Within RPBE on r2SCAN+rVV10 geometries, a CoSi2(001)/t-HfO2(100)/CoSi2(001) capacitor (P42/nmc film, Si-terminated electrodes) under short-circuit boundary conditions (8 cation planes thick, clamped to the polar phase's lattice, pseudocubic indices, fourfold axis in the plane along the polar phase's long axis, fluorite-type CoSi2 strained to fit the film, abrupt single-domain model) (remark: the same calculation in HSE06 missed its lab check; the electrode is strained by up to 5.6%; the film's middle turned polar) is found to have a mean electron SBH of the two contacts of 1.90 eV and a Φ_Bp (mean of top and bottom interfaces) of 2.67 eV.